Computed values

- Li₁₁Nb₁₂O₃₆ in P1, No. 1: DFT-r2SCAN electron mass (at 6° from [1−10]) 1.8 m_e, electron mass (at 2° from [110]) 8.4 m_e
- Mg₄Pt₃Ag in R-3m, No. 166: DFT-r2SCAN (remark: metallic, and in good metals electrons carry most of the heat) bulk over shear modulus 4.59, longitudinal sound speed 3.79 km/s, transverse sound speed 1.56 km/s, mean sound speed 1.76 km/s, Debye temperature 208 K, minimum lattice thermal conductivity 0.60 W/(m K)
- C12H13Fe2NO6S2 in P-1: r2SCAN+rVV10 energy above hull 255 meV/atom, cohesive energy 4.84 eV/atom, density 1.81 g/cm³
- LuTaO4 in I41/a: DFT-r2SCAN (remark: elastically unstable) elastic constant (C16) 72.0 GPa
- Cs4AuH3 in Pmmm: r2SCAN+rVV10 electron mass (along a) 0.26 m_e, electron mass (along c) 0.60 m_e, electron mass (along b) 0.62 m_e
- Zr₃NiIr₂Zn₂In in Amm2, No. 38: DFT-r2SCAN quadrupole coupling size (Zn) 4.63 MHz, highest NQR line (Zn) 1.27 MHz, field gradient Vzz (In) 5.97 ×10²¹ V/m², field gradient's asymmetry (In) 0.46, quadrupole coupling size (In) 111 MHz, highest NQR line (In) 18.2 MHz
- Y3Pd2Si4 in C2/m: DFT-r2SCAN interband ε2 (0.5 eV) 50, interband ε2 (0.75 eV) 36, interband ε2 (1 eV) 28, interband ε2 (1.25 eV) 27, interband ε2 (1.5 eV) 19, interband ε2 (2 eV) 13
- NiTiO3 in R3c: r2SCAN+U field gradient Vzz (Ni) -0.23 ×10²¹ V/m², field gradient's asymmetry (Ni) 0.00, quadrupole coupling size (Ni) 0.913 MHz, highest NQR line (Ni) 0.457 MHz, field gradient Vzz (Ti) 2.22 ×10²¹ V/m², field gradient's asymmetry (Ti) 0.00
- Rb₃PrNd₂S₆ in C2/m, No. 12: r2SCAN+rVV10 shifted to the HSE06 gap refractive index at 589 nm (perpendicular to the ab plane) 2.18, refractive index at 589 nm (along a) 2.31, refractive index at 589 nm (along b) 2.31
- ScRu₂Al in Imm2, No. 44: DFT-r2SCAN interband ε2 (3 eV) 18, interband ε2 (5 eV) 14
- C₁₀H₁₁NO₄ in P-1, No. 2: r2SCAN+rVV10 shifted to the HSE06 gap refractive index at long wavelengths 1.76, electronic permittivity 3.10, refractive index at 589 nm 1.82, birefringence at long wavelengths 0.448, birefringence at 589 nm 0.544, Abbe number 15
- cubic quadruple perovskite CdMn₇O₁₂: r2SCAN+U mean Bader basin volume (Cd) 13.5 Å³, mean Bader basin volume (Mn) 7.9 Å³, mean Bader basin volume (O) 11.1 Å³